DFT results

We ran scalar-relativistic LDA on a pair of neutral La and Ir atoms in vacuum (lowest electronic state found, relative to the separate atoms) (remark: not checked against measurements; lacks spin-orbit coupling, which matters here) and found that its interaction energy at a separation of 1.1 Å is 188.7 eV, its interaction energy at a separation of 1.2 Å is 113.1 eV, its interaction energy at a separation of 1.3 Å is 66.21 eV, its interaction energy at a separation of 1.4 Å is 36.89 eV, its interaction energy at a separation of 1.5 Å is 18.40 eV and its interaction energy at a separation of 1.6 Å is 6.743 eV.

When a pair of neutral B and Ne atoms in vacuum (lowest electronic state found, relative to the separate atoms) is calculated with scalar-relativistic r²SCAN (remark: not checked against measurements), the interaction energy at a separation of 0.25 Å is 793.5 eV, the interaction energy at a separation of 0.3 Å is 556.1 eV, the interaction energy at a separation of 0.35 Å is 409.4 eV, the interaction energy at a separation of 0.4 Å is 300.8 eV, the interaction energy at a separation of 0.45 Å is 220.4 eV and the interaction energy at a separation of 0.5 Å is 161.5 eV.

We ran scalar-relativistic Hartree-Fock on a pair of neutral K and Ga atoms in vacuum (lowest electronic state found, relative to the separate atoms) (remark: not checked against measurements) and found that its interaction energy at a separation of 0.2 Å is 10954.7 eV, its interaction energy at a separation of 0.25 Å is 6702.6 eV, its interaction energy at a separation of 0.3 Å is 4321.6 eV, its interaction energy at a separation of 0.35 Å is 2937.2 eV, its interaction energy at a separation of 0.4 Å is 2092.9 eV and its interaction energy at a separation of 0.45 Å is 1542.3 eV.

When a pair of neutral Be and Pb atoms in vacuum (lowest electronic state found, relative to the separate atoms) is calculated with scalar-relativistic PBE0 (remark: not checked against measurements), the interaction energy at a separation of 0.45 Å is 757.5 eV, the interaction energy at a separation of 0.5 Å is 565.1 eV, the interaction energy at a separation of 0.6 Å is 335.1 eV and the interaction energy at a separation of 0.7 Å is 203.1 eV.

We ran scalar-relativistic r²SCAN on a pair of neutral Cu and Sr atoms in vacuum (lowest electronic state found, relative to the separate atoms) (remark: not checked against measurements) and found that its interaction energy at a separation of 1.2 Å is 45.58 eV, its interaction energy at a separation of 1.3 Å is 29.04 eV, its interaction energy at a separation of 1.4 Å is 18.49 eV, its interaction energy at a separation of 1.5 Å is 11.76 eV, its interaction energy at a separation of 1.6 Å is 7.461 eV and its interaction energy at a separation of 1.8 Å is 2.618 eV.

We ran scalar-relativistic PBE0 on a pair of neutral I and Ir atoms in vacuum (lowest electronic state found, relative to the separate atoms) (remark: not checked against measurements) and found that its interaction energy at a separation of 0.9 Å is 513.6 eV, its interaction energy at a separation of 1 Å is 325.2 eV and its interaction energy at a separation of 1.1 Å is 208.4 eV.

We ran scalar-relativistic ωB97M-V on an isolated pair of neutral I and Cs atoms (lowest electronic state found, relative to the separate atoms) (remark: not checked against measurements) and found that its interaction energy at a separation of 2.4 Å is 0.595 eV, its interaction energy at a separation of 2.6 Å is -1.668 eV and its interaction energy at a separation of 2.8 Å is -2.876 eV.

We ran scalar-relativistic MP2 on a pair of neutral N and Ti atoms in vacuum (lowest electronic state found, relative to the separate atoms) (remark: not checked against measurements) and found that its interaction energy at a separation of 0.35 Å is 962.7 eV, its interaction energy at a separation of 0.4 Å is 697.6 eV, its interaction energy at a separation of 0.45 Å is 519.0 eV, its interaction energy at a separation of 0.5 Å is 387.4 eV, its interaction energy at a separation of 0.6 Å is 211.4 eV and its interaction energy at a separation of 0.7 Å is 114.8 eV.

We ran scalar-relativistic ωB97M-V on a pair of neutral Cr and Ni atoms in vacuum (lowest electronic state found, relative to the separate atoms) (remark: not checked against measurements) and found that its interaction energy at a separation of 2 Å is -0.576 eV.

When an isolated pair of neutral Ne and Br atoms (lowest electronic state found, relative to the separate atoms) is calculated with scalar-relativistic ωB97M-V (remark: not checked against measurements), the interaction energy at a separation of 1.6 Å is 5.913 eV, the interaction energy at a separation of 1.8 Å is 2.840 eV, the interaction energy at a separation of 2 Å is 1.324 eV, the interaction energy at a separation of 2.2 Å is 0.596 eV, the interaction energy at a separation of 2.4 Å is 0.253 eV and the interaction energy at a separation of 2.6 Å is 0.097 eV.

When a pair of neutral Si and Ge atoms in vacuum (lowest electronic state found, relative to the separate atoms) is calculated with scalar-relativistic CCSD(T) (remark: not checked against measurements), the interaction energy at a separation of 1.8 Å is -0.759 eV and the interaction energy at a separation of 2 Å is -2.338 eV.

We ran scalar-relativistic ωB97M-V on a single gas-phase pair of neutral Ar atoms (lowest electronic state found, relative to the separate atoms) (remark: the same calculation in r2SCAN missed its lab check on noble gases' repulsion below 80 eV) and found that its interaction energy at a separation of 2.8 Å is 0.229 eV, its interaction energy at a separation of 3 Å is 0.091 eV and its interaction energy at a separation of 3.25 Å is 0.020 eV.

When a pair of neutral S and Ta atoms in vacuum (lowest electronic state found, relative to the separate atoms) is calculated with scalar-relativistic r²SCAN (remark: not checked against measurements), the interaction energy at a separation of 0.25 Å is 10790.6 eV, the interaction energy at a separation of 0.3 Å is 6862.5 eV, the interaction energy at a separation of 0.35 Å is 4586.0 eV, the interaction energy at a separation of 0.4 Å is 3179.6 eV, the interaction energy at a separation of 0.45 Å is 2248.0 eV and the interaction energy at a separation of 0.5 Å is 1610.7 eV.

We ran scalar-relativistic LDA on a pair of neutral B and I atoms in vacuum (lowest electronic state found, relative to the separate atoms) (remark: not checked against measurements) and found that its interaction energy at a separation of 1.8 Å is -3.572 eV and its interaction energy at a separation of 2 Å is -4.498 eV.

We ran scalar-relativistic PBE0 on an isolated pair of neutral Sc and Mn atoms (lowest electronic state found, relative to the separate atoms) (remark: not checked against measurements) and found that its interaction energy at a separation of 0.2 Å is 9883.4 eV, its interaction energy at a separation of 0.25 Å is 6140.8 eV, its interaction energy at a separation of 0.3 Å is 3954.7 eV, its interaction energy at a separation of 0.35 Å is 2644.1 eV, its interaction energy at a separation of 0.4 Å is 1842.3 eV and its interaction energy at a separation of 0.45 Å is 1335.2 eV.

When a pair of neutral Ti and Pb atoms in vacuum (lowest electronic state found, relative to the separate atoms) is calculated with scalar-relativistic CCSD(T) (remark: not checked against measurements; lacks spin-orbit coupling, which matters here; less sure, as one determinant describes the pair poorly), the interaction energy at a separation of 1.6 Å is 17.64 eV and the interaction energy at a separation of 2.4 Å is -0.758 eV.

When an isolated pair of neutral Mn and Hg atoms (lowest electronic state found, relative to the separate atoms) is calculated with scalar-relativistic MP2 (remark: not checked against measurements), the interaction energy at a separation of 1.2 Å is 76.29 eV, the interaction energy at a separation of 1.3 Å is 52.36 eV, the interaction energy at a separation of 1.4 Å is 36.29 eV, the interaction energy at a separation of 1.5 Å is 25.01 eV, the interaction energy at a separation of 1.6 Å is 17.18 eV and the interaction energy at a separation of 1.8 Å is 8.145 eV.

When a pair of neutral Ni and Se atoms in vacuum (lowest electronic state found, relative to the separate atoms) is calculated with scalar-relativistic r²SCAN (remark: not checked against measurements), the interaction energy at a separation of 0.6 Å is 835.3 eV, the interaction energy at a separation of 0.7 Å is 482.6 eV, the interaction energy at a separation of 0.8 Å is 284.0 eV, the interaction energy at a separation of 0.9 Å is 164.5 eV, the interaction energy at a separation of 1 Å is 96.81 eV and the interaction energy at a separation of 1.1 Å is 57.90 eV.

When a pair of neutral C and Hf atoms in vacuum (lowest electronic state found, relative to the separate atoms) is calculated with scalar-relativistic ωB97M-V (remark: not checked against measurements; lacks spin-orbit coupling, which matters here), the interaction energy at a separation of 0.8 Å is 120.4 eV, the interaction energy at a separation of 0.9 Å is 69.35 eV, the interaction energy at a separation of 1 Å is 39.57 eV, the interaction energy at a separation of 1.1 Å is 21.64 eV, the interaction energy at a separation of 1.2 Å is 10.93 eV and the interaction energy at a separation of 1.3 Å is 4.448 eV.

When a pair of neutral Ge and Tc atoms in vacuum (lowest electronic state found, relative to the separate atoms) is calculated with scalar-relativistic CCSD(T) (remark: not checked against measurements), the interaction energy at a separation of 0.45 Å is 2908.7 eV, the interaction energy at a separation of 0.5 Å is 2126.7 eV, the interaction energy at a separation of 0.6 Å is 1112.8 eV, the interaction energy at a separation of 0.7 Å is 626.6 eV, the interaction energy at a separation of 0.8 Å is 377.5 eV and the interaction energy at a separation of 0.9 Å is 236.9 eV.

We ran scalar-relativistic ωB97M-V on a pair of neutral B and As atoms in vacuum (lowest electronic state found, relative to the separate atoms) (remark: not checked against measurements) and found that its interaction energy at a separation of 1.4 Å is 1.218 eV, its interaction energy at a separation of 1.5 Å is -0.694 eV and its interaction energy at a separation of 1.6 Å is -1.851 eV.

When a pair of neutral Kr and Rb atoms in vacuum (lowest electronic state found, relative to the separate atoms) is calculated with scalar-relativistic PBE0 (remark: not checked against measurements), the interaction energy at a separation of 2.2 Å is 4.154 eV, the interaction energy at a separation of 2.4 Å is 2.171 eV, the interaction energy at a separation of 2.6 Å is 1.130 eV, the interaction energy at a separation of 2.8 Å is 0.592 eV, the interaction energy at a separation of 3 Å is 0.317 eV and the interaction energy at a separation of 3.25 Å is 0.153 eV.

When a pair of neutral Ar and Br atoms in vacuum (lowest electronic state found, relative to the separate atoms) is calculated with scalar-relativistic MP2 (remark: not checked against measurements), the interaction energy at a separation of 0.9 Å is 185.6 eV, the interaction energy at a separation of 1 Å is 124.8 eV, the interaction energy at a separation of 1.1 Å is 83.02 eV, the interaction energy at a separation of 1.2 Å is 55.43 eV, the interaction energy at a separation of 1.3 Å is 37.59 eV and the interaction energy at a separation of 1.4 Å is 26.16 eV.

We ran scalar-relativistic CCSD(T) on a pair of neutral W and Tl atoms in vacuum (lowest electronic state found, relative to the separate atoms) (remark: not checked against measurements) and found that its interaction energy at a separation of 0.9 Å is 547.1 eV, its interaction energy at a separation of 1 Å is 339.3 eV and its interaction energy at a separation of 1.1 Å is 216.1 eV.

When a pair of neutral Ag and I atoms in vacuum (lowest electronic state found, relative to the separate atoms) is calculated with scalar-relativistic CCSD(T) (remark: not checked against measurements), the interaction energy at a separation of 1 Å is 284.7 eV, the interaction energy at a separation of 1.1 Å is 179.7 eV, the interaction energy at a separation of 1.2 Å is 113.6 eV, the interaction energy at a separation of 1.3 Å is 72.21 eV, the interaction energy at a separation of 1.4 Å is 45.95 eV and the interaction energy at a separation of 1.5 Å is 29.05 eV.

We ran scalar-relativistic MP2 on an isolated pair of neutral He and Ir atoms (lowest electronic state found, relative to the separate atoms) (remark: not checked against measurements) and found that its interaction energy at a separation of 0.35 Å is 692.6 eV, its interaction energy at a separation of 0.4 Å is 487.7 eV, its interaction energy at a separation of 0.45 Å is 349.4 eV and its interaction energy at a separation of 0.5 Å is 254.0 eV.

We ran scalar-relativistic CCSD(T) on an isolated pair of neutral Al and As atoms (lowest electronic state found, relative to the separate atoms) (remark: not checked against measurements) and found that its interaction energy at a separation of 1.8 Å is 0.499 eV, its interaction energy at a separation of 2 Å is -1.040 eV and its interaction energy at a separation of 2.2 Å is -1.741 eV.

When a pair of neutral B and La atoms in vacuum (lowest electronic state found, relative to the separate atoms) is calculated with scalar-relativistic r²SCAN (remark: not checked against measurements; r2SCAN's free La atom has a configuration that isn't the lowest in CCSD(T)), the interaction energy at a separation of 0.8 Å is 132.3 eV, the interaction energy at a separation of 0.9 Å is 85.21 eV, the interaction energy at a separation of 1 Å is 54.17 eV, the interaction energy at a separation of 1.1 Å is 33.52 eV, the interaction energy at a separation of 1.2 Å is 20.13 eV and the interaction energy at a separation of 1.3 Å is 11.69 eV.

When a pair of neutral Ne and Ga atoms in vacuum (lowest electronic state found, relative to the separate atoms) is calculated with scalar-relativistic MP2 (remark: not checked against measurements), the interaction energy at a separation of 0.15 Å is 10393.4 eV, the interaction energy at a separation of 0.2 Å is 5948.5 eV, the interaction energy at a separation of 0.25 Å is 3801.0 eV, the interaction energy at a separation of 0.3 Å is 2513.5 eV, the interaction energy at a separation of 0.35 Å is 1694.0 eV and the interaction energy at a separation of 0.4 Å is 1177.6 eV.

We ran scalar-relativistic r²SCAN on a pair of neutral He and Zr atoms in vacuum (lowest electronic state found, relative to the separate atoms) (remark: not checked against measurements) and found that its interaction energy at a separation of 0.3 Å is 725.9 eV, its interaction energy at a separation of 0.35 Å is 523.5 eV, its interaction energy at a separation of 0.4 Å is 383.9 eV, its interaction energy at a separation of 0.45 Å is 284.3 eV and its interaction energy at a separation of 0.5 Å is 212.7 eV.

When a pair of neutral Cu and Ir atoms in vacuum (lowest electronic state found, relative to the separate atoms) is calculated with scalar-relativistic CCSD(T) (remark: not checked against measurements), the interaction energy at a separation of 0.9 Å is 258.6 eV.

When a pair of neutral K and Ti atoms in vacuum (lowest electronic state found, relative to the separate atoms) is calculated with scalar-relativistic PBE0 (remark: not checked against measurements), the interaction energy at a separation of 1.1 Å is 56.95 eV, the interaction energy at a separation of 1.2 Å is 38.91 eV, the interaction energy at a separation of 1.3 Å is 26.75 eV, the interaction energy at a separation of 1.4 Å is 18.33 eV, the interaction energy at a separation of 1.5 Å is 12.49 eV and the interaction energy at a separation of 1.6 Å is 8.473 eV.